Computed values

| Formula | Symmetry | Functional | Electronic specific heat coefficient γ [mJ/(mol K²)] |
|---|---|---|---|
| NaYPt2As2 | P6_3/mmc | PBEsol with the coupling to phonons | 14.46 |
| YMgPb | I4/mmm | PBEsol with the coupling to phonons | 3.10 |